DFT results

Y₂ScAlN₄ (space group P2/m) / PBEsol / formation energy: -1.63 eV per atom
TlGa2P3 (space group I-4m2) / LDA / formation energy: -0.19 eV per atom
NbMoS₃Se (space group P3m1) / r2SCAN (remark: doubtful: it includes the strain energy of another functional's geometry) / formation energy: -0.99 eV per atom
NaCs₃BrICl₂ (space group P4/mmm) / PBEsol / formation energy: -1.76 eV per atom
RhCo6Ni (space group Pm) / PET-OMat-S (machine-learned potential) / formation energy: 0.04 eV per atom
ZrB12 (space group Fm-3m) / PBE (remark: doubtful: it includes the strain energy of another functional's geometry) / formation energy: -0.22 eV per atom
Ta2O5 (space group Pmm2) / AM05 (remark: doubtful: it includes the strain energy of another functional's geometry) / formation energy: -2.74 eV per atom; vs measured: Ta2O5 (phase not stated): formation enthalpy -489 kcal/mol (298 K)
Nb₂CP MAX phase / r2SCAN / formation energy: -0.92 eV per atom
IrAg (space group P6̄m2) / PBE / formation energy: 0.39 eV per atom
Co₄HfZrSi₄ (space group C2/m) / PET-OMat-S (machine-learned potential) / formation energy: -0.78 eV per atom
NaLiBa₂P₂ (space group P6̄2m) / PBE / formation energy: -0.82 eV per atom
TiMoN₂ (space group P3m1) / PBE / formation energy: -0.93 eV per atom
GeSi₅C₂ (space group R3m) / PET-MAD-S 1.6 (machine-learned potential) / formation energy: 0.30 eV per atom
CdHgSSe (space group P3m1) / PBEsol / formation energy: -0.37 eV per atom
SnZnSeTe (space group Pm) / PET-MAD-S 1.6 (machine-learned potential) (remark: doubtful: it includes the strain energy of another functional's geometry) / formation energy: -0.41 eV per atom
Al5GaN6 (space group P31m) / vdW-DF-C09 (remark: doubtful: it includes the strain energy of another functional's geometry) / formation energy: -1.58 eV per atom